[WC] As2Ni, (111) slab, slab thickness of about 10 Å: vacuum work function = 4.8 eV
[GGA-PBEsol] Ga3NPAs (Cm), S substituting for As, 16.7% S: length of lattice vector a = 12.18 Å, b-axis lattice constant = 3.686 Å, unit-cell parameter c = 5.142 Å, average distance from the dopant site to its 4 nearest neighbors = 2.435 Å, change in average atomic volume = -0.244 %